Calculated properties

crystal; symmetry; system; method; remark; result
amorphous GeO2; -; one H2 molecule, at one cell's bottleneck, in a ring of 8 Ge and 8 O atoms, centred 2.21 Å from the nearest atom of the undisturbed glass, closest contact H to O 2.07 Å; r²SCAN+rVV10; a learned potential made the glass; "length of the hop over the barrier 5.3 Å; largest net move of an atom of the glass in the hop over the barrier 0.1 Å; barrier of that single hop from its shallower side (at coarser settings) 0.33 eV; barrier of that single hop from its deeper side (at coarser settings) 0.36 eV"
SiH2Cl2* dissociating to SiH2Cl* + Cl* on Ni/Si-terminated NiSi(111) at 1.9 Me-amd/nm²; -; 1.54 nm² cell, Me-amd: N,N'-dimethylacetamidinate; rev-vdW-DF2; "this method missed its lab check on clean surfaces' barriers; the search may have missed a lower arrangement of the layer; getting through the layer probably has a higher barrier; an earlier saddle may be higher; the top lies below the separated reactants or products"; energy of the transition state relative to the gas-phase reactant -0.63 eV
α-cristobalite SiO2(101) with 4.9 single silanols per nm²; -; "band of the Si-O stretch of OH bonded to Si (mixed with the bend of OH bonded to Si; motion of the slab's own bonds; the 2nd highest in wavenumber of 3 such; 3 modes per cell) at the reacting site after the step O-H* + SiPh(OMe)3 → O-SiPh(OMe)2* + MeOH, 1.6 nm² cell"; r²SCAN+rVV10; "such values missed their lab check in r2SCAN+rVV10; the product may have lower forms"; "harmonic wavenumber of the band's lowest mode 955 cm-1; harmonic wavenumber of the band's highest mode 971 cm-1; harmonic wavenumber (as seen by a field normal to the surface) 956 cm-1; harmonic wavenumber (as seen by a field parallel to the surface) 961 cm-1"
interstitial H in amorphous Ga-Sn oxide (Ga:Sn = 1:1); -; mean over sites; DD-PBE0 + transition-state theory with r²SCAN prefactors; "a learned potential made the glass; not checked against measurements; only 5 of 12 sites gave a value"; "log10 of the lowest-barrier hop's rate per second (charge -1, from H on metal to a hydroxyl, at 100 °C) 3.9; log10 of the lowest-barrier hop's rate per second (charge -1, from H on metal to a hydroxyl, at 250 °C) 6.6; log10 of the lowest-barrier hop's rate per second (charge -1, from H on metal to a hydroxyl, at 400 °C) 8.1"
elementary step CH3CHCH* + * → CH3CCH* + H* on Ni2Al3(10-11) with Al termination; -; -; harmonic transition-state theory on RPBE//rev-vdW-DF2; -; "log10 of the forward rate constant in s⁻¹ (200 °C) 8.2; log10 of the forward rate constant in s⁻¹ (300 °C) 9.0; log10 of the forward rate constant in s⁻¹ (400 °C) 9.7; log10 of the backward rate constant in s⁻¹ (300 °C, per site at unit coverages) 5.3"
hydroxylated α-Al2O3(0001), with 15.3 bridging OH per nm²; -; "surface O atom (bonded to H and 2 Al, and to Ga of the adsorbate; donating 2 H bonds to O; 0.2 Å above the adsorbate-free surface's top heavy atom; one of 2 alike) beside reacted Ga2Cl6 (split into 2 × Cl3Ga (on O)), coverage 0.73 per nm²"; r²SCAN ΔSCF on r²SCAN+rVV10 geometries; "its lab check passed, but had no case like this; other products may be lower"; "core-level O 1s binding energy (from the vacuum level of the adsorbate-free surface, calibrated to one measured line) 536.48 eV; core-level O 1s binding-energy shift (relative to the substrate's own line) 2.24 eV; initial-state part of the O 1s shift (relative to the substrate's own line) 2.07 eV; final-state (screening) part of the O 1s shift (relative to the substrate's own line) 0.17 eV"
Al2O3 on a 4H-SiC(0001) substrate; -; "Al atom (bonded to 1 H at 1.76 Å and 4 O at 1.78 to 1.96 Å; bonded to the added H; 1.6 Å into the amorphous Al2O3 from the interface at the Si face (0001) of 4H-SiC) at interstitial H (charge -1; 2.8 Å into the amorphous Al2O3 from the interface at the Si face (0001) of 4H-SiC) in a stack"; hybrid DFT (HSE06); "one small model of the interface; includes a wider rearrangement of the stack; atoms move off their sites"; intrinsic-atomic-orbital (IAO) charge of Al (ground state) 1.23 e
bare (0001)-oriented Ru; -; "band of the symmetric Ru-Al stretch of Al bonded to C, O and three Ru (mixed with the skeletal bend at Al bonded to C, O and three Ru; motion of the slab's own bonds; one mode per cell) at the reacting site after the step AlMe2(OiPr) → AlMe(OiPr)* + Me*, cell area 1.0 nm²"; r²SCAN+rVV10; the product may have lower forms; "mean length of the stretching bonds 2.575 Å; Cartesian force constant between the bond's two atoms (along the bond) 3.1 eV/Å²; share of the named motion in the band 27 %"
4H-SiC; -; Cl_C–Ti_Si center, 4H polytype, charge 0, spin 1/2, on the quasi-cubic site of C and the quasi-cubic site of Si, about Cs symmetry, nucleus: Si with 3 C at 1.82 to 1.84 Å and 1 Cl at 2.24 Å, 3.84 Å from the atom with the most spin, mean of 2 alike; PBEsol on HSE06 geometries; "the ground state is unsure; the isotropic part lacks core polarization"; "isotropic ²⁹Si hyperfine coupling a -21.6 MHz; axial ²⁹Si hyperfine coupling b (A∥ = a + 2b) -2.00 MHz"
amorphous Ga-Zn oxide (Ga:Zn = 5:1); -; "O atom (bonded to 3 Ga; 2.70 Å from the defect) at interstitial H (charge -1; as H on metal; nearest metals Zn at 1.7 Å, Ga at 1.7 Å, Zn at 2.5 Å, Ga at 2.9 Å and Ga at 3.1 Å)"; HSE06 on r²SCAN geometries; "such values missed their lab check; a learned potential made the glass; usually not the lowest form at this charge"; quadrupole coupling C_Q of ¹⁷O 4.14 MHz
RhCl(CO)2···GeH3 pre-reaction complex for gas-phase abstraction leading to Rh(CO)2 + GeH3Cl; -; 2S+1 = 2; r²SCAN-D4//ωB97X-D3(BJ); not checked against measurements; enthalpy at 298 K relative to the separated reactants -148.0 kJ/mol
NbOI2-type NbOFCl monolayer, Cl/F bridge-ordered, metals dimerized across Cl; -; in a form with the metals paired across the other halogen, from a polar start, on its own relaxed lattice; r²SCAN+rVV10; not checked against measurements; energy relative to the polar form 609.43 meV per 8-atom cell
Cu(110) (clean surface); -; ordered monolayer of the thiol C6H6S (R-SH → RS* + ½ H2, R = phenyl), 3.72 molecules per square nanometre, with 1 in the computational cell; r²SCAN+rVV10 on rev-vdW-DF2 geometries; "this kind of calculation missed its lab check; without the metal adatoms that real thiolates bind; such changes were mostly too negative; a thicker slab binds a little more weakly"; change in work function on coating -0.54 eV
wurtzite AlN; P63mc, no. 186; Li_Al center, total magnetic moment 1 μB for q = -1 and 0 μB for q = -2; hybrid DFT (HSE06); -; "mass-weighted displacement ΔQ between the charge states (-1/-2) 1.16 amu^½ Å; largest displacement of an atom between the charge states (-1/-2) 0.25 Å"
ZrSiO4; I41/amd, no. 141; P_Si–V_Si center, charge 0, spin 1/2, about Cs symmetry, nucleus: Zr with 8 O at 2.11 to 2.26 Å, 2.15 Å from the atom with the most spin; PBEsol on HSE06 geometries; -; "quadrupole coupling eQVzz/h of ⁹¹Zr -24.0 MHz; net spin on the atom (in its Voronoi cell) -0.017 electrons"
first-order saddle point on the gas-phase protolysis pathway from B(CH3)2(OH) + H2O to B(CH3)(OH)2 + CH4; -; singlet reaction channel; ωB97X-D3(BJ); -; "magnitude of the imaginary frequency 1397 cm-1; B-H distance (additional bond between the two reactants) 1.46 Å; B-H Mayer bond order (additional bond between the two reactants) 0.18; total Hirshfeld charge on the first reactant's atoms -0.08 e"